[HSE06] monoclinic hafnium oxide, mercury-on-hafnium substitution, net spin moment: 0 μB for charge +2, 1 μB for charge +1 (remark: the host also self-traps holes; such energies were too low in their lab check): optical ionization energy (vertical) for hole detrapping from charge +2 = 2.12 eV